Calculated properties

## Ca2Cu3AgSb4 [P-4m2]
r2SCAN results
ratio of absorption cross-section to particle volume for a small sphere suspended in water at wavelengths of 400 to 700 nm: 12 μm²/μm³
ratio of absorption cross-section to particle volume for a small sphere suspended in water at wavelengths of 700 to 1350 nm: 8.9 μm²/μm³

## Rh$_3$LaB$_2$ [No. 191]
r2SCAN results
ratio of absorption cross-section to particle volume for a small sphere suspended in water at wavelengths of 400 to 700 nm: 16 μm²/μm³
ratio of absorption cross-section to particle volume for a small sphere suspended in water at wavelengths of 700 to 1350 nm: 4.7 μm²/μm³

## Ga$_2$AuPdSr [No. 119]
r2SCAN results
ratio of absorption cross-section to particle volume for a small sphere suspended in water at wavelengths of 400 to 700 nm: 35 μm²/μm³
ratio of absorption cross-section to particle volume for a small sphere suspended in water at wavelengths of 700 to 1350 nm: 4.2 μm²/μm³

## NiSnSe4 [Imma]
r2SCAN results
ratio of absorption cross-section to particle volume for a small sphere suspended in water at wavelengths of 400 to 700 nm: 14 μm²/μm³
ratio of absorption cross-section to particle volume for a small sphere suspended in water at wavelengths of 700 to 1350 nm: 5.1 μm²/μm³

## Zr3Cu [P4/mmm]
r2SCAN results
ratio of absorption cross-section to particle volume for a small sphere suspended in water at wavelengths of 400 to 700 nm: 16 μm²/μm³
ratio of absorption cross-section to particle volume for a small sphere suspended in water at wavelengths of 700 to 1350 nm: 3.8 μm²/μm³

## In$_4$RhCa [No. 51]
r2SCAN results
ratio of absorption cross-section to particle volume for a small sphere suspended in water at wavelengths of 400 to 700 nm: 13 μm²/μm³
ratio of absorption cross-section to particle volume for a small sphere suspended in water at wavelengths of 700 to 1350 nm: 3.1 μm²/μm³

## Zn$_2$Ir$_5$GeB$_2$ [No. 127]
r2SCAN results
ratio of absorption cross-section to particle volume for a small sphere suspended in water at wavelengths of 400 to 700 nm: 12 μm²/μm³
ratio of absorption cross-section to particle volume for a small sphere suspended in water at wavelengths of 700 to 1350 nm: 6.2 μm²/μm³

## Au$_7$PdBa$_2$ [No. 115]
r2SCAN results
ratio of absorption cross-section to particle volume for a small sphere suspended in water at wavelengths of 400 to 700 nm: 23 μm²/μm³
ratio of absorption cross-section to particle volume for a small sphere suspended in water at wavelengths of 700 to 1350 nm: 7.8 μm²/μm³

## In$_3$CuPt$_{12}$ [No. 123]
r2SCAN results
ratio of absorption cross-section to particle volume for a small sphere suspended in water at wavelengths of 400 to 700 nm: 14 μm²/μm³
ratio of absorption cross-section to particle volume for a small sphere suspended in water at wavelengths of 700 to 1350 nm: 4.2 μm²/μm³

## CuIrMg$_2$ [No. 225]
r2SCAN results
ratio of absorption cross-section to particle volume for a small sphere suspended in water at wavelengths of 400 to 700 nm: 23 μm²/μm³
ratio of absorption cross-section to particle volume for a small sphere suspended in water at wavelengths of 700 to 1350 nm: 3.8 μm²/μm³

## Ti8FeNi3 [P4/mmm]
r2SCAN results
ratio of absorption cross-section to particle volume for a small sphere suspended in water at wavelengths of 400 to 700 nm: 13 μm²/μm³
ratio of absorption cross-section to particle volume for a small sphere suspended in water at wavelengths of 700 to 1350 nm: 4.3 μm²/μm³

## In9SnTe6 [I4/m]
r²SCAN+rVV10 results
ratio of absorption cross-section to particle volume for a small sphere suspended in water at wavelengths of 400 to 700 nm: 9.4 μm²/μm³
ratio of absorption cross-section to particle volume for a small sphere suspended in water at wavelengths of 700 to 1350 nm: 2.2 μm²/μm³

## ZnCoSc$_2$C [No. 123]
r2SCAN results
ratio of absorption cross-section to particle volume for a small sphere suspended in water at wavelengths of 400 to 700 nm: 14 μm²/μm³
ratio of absorption cross-section to particle volume for a small sphere suspended in water at wavelengths of 700 to 1350 nm: 7.8 μm²/μm³

## AlZn$_5$Ag$_2$ [No. 55]
r2SCAN results
ratio of absorption cross-section to particle volume for a small sphere suspended in water at wavelengths of 400 to 700 nm: 11 μm²/μm³
ratio of absorption cross-section to particle volume for a small sphere suspended in water at wavelengths of 700 to 1350 nm: 1.4 μm²/μm³

## GaCrNbC [No. 164]
r2SCAN results
ratio of absorption cross-section to particle volume for a small sphere suspended in water at wavelengths of 400 to 700 nm: 11 μm²/μm³
ratio of absorption cross-section to particle volume for a small sphere suspended in water at wavelengths of 700 to 1350 nm: 4.3 μm²/μm³

## Pd3Ag2Au3 [Immm]
r2SCAN results
ratio of absorption cross-section to particle volume for a small sphere suspended in water at wavelengths of 400 to 700 nm: 21 μm²/μm³
ratio of absorption cross-section to particle volume for a small sphere suspended in water at wavelengths of 700 to 1350 nm: 5.1 μm²/μm³

## AlGaAuTi [No. 47]
r2SCAN results
ratio of absorption cross-section to particle volume for a small sphere suspended in water at wavelengths of 400 to 700 nm: 14 μm²/μm³
ratio of absorption cross-section to particle volume for a small sphere suspended in water at wavelengths of 700 to 1350 nm: 6.0 μm²/μm³

## Zn$_3$Au$_6$Ca$_2$ [No. 167]
r2SCAN results
ratio of absorption cross-section to particle volume for a small sphere suspended in water at wavelengths of 400 to 700 nm: 24 μm²/μm³
ratio of absorption cross-section to particle volume for a small sphere suspended in water at wavelengths of 700 to 1350 nm: 5.0 μm²/μm³

## AuSn₄Te₅ [I4/mmm, tetragonal]
r²SCAN+rVV10 results
ratio of absorption cross-section to particle volume for a small sphere suspended in water at wavelengths of 400 to 700 nm: 9.6 μm²/μm³
ratio of absorption cross-section to particle volume for a small sphere suspended in water at wavelengths of 700 to 1350 nm: 2.0 μm²/μm³

## Zn4Ga7Al [P-3m1]
r2SCAN results
ratio of absorption cross-section to particle volume for a small sphere suspended in water at wavelengths of 400 to 700 nm: 3.9 μm²/μm³
ratio of absorption cross-section to particle volume for a small sphere suspended in water at wavelengths of 700 to 1350 nm: 1.9 μm²/μm³

## Zn$_4$PdNi [No. 12]
r2SCAN results
ratio of absorption cross-section to particle volume for a small sphere suspended in water at wavelengths of 400 to 700 nm: 18 μm²/μm³
ratio of absorption cross-section to particle volume for a small sphere suspended in water at wavelengths of 700 to 1350 nm: 4.5 μm²/μm³

## ZnPtPdMg [No. 216]
r2SCAN results
ratio of absorption cross-section to particle volume for a small sphere suspended in water at wavelengths of 400 to 700 nm: 26 μm²/μm³
ratio of absorption cross-section to particle volume for a small sphere suspended in water at wavelengths of 700 to 1350 nm: 4.3 μm²/μm³

## SnAlPt$_6$ [No. 123]
r2SCAN results
ratio of absorption cross-section to particle volume for a small sphere suspended in water at wavelengths of 400 to 700 nm: 9.8 μm²/μm³
ratio of absorption cross-section to particle volume for a small sphere suspended in water at wavelengths of 700 to 1350 nm: 2.1 μm²/μm³

## MgSrSb$_2$ [No. 129]
r²SCAN+rVV10 results
ratio of absorption cross-section to particle volume for a small sphere suspended in water at wavelengths of 400 to 700 nm: 8.8 μm²/μm³
ratio of absorption cross-section to particle volume for a small sphere suspended in water at wavelengths of 700 to 1350 nm: 15 μm²/μm³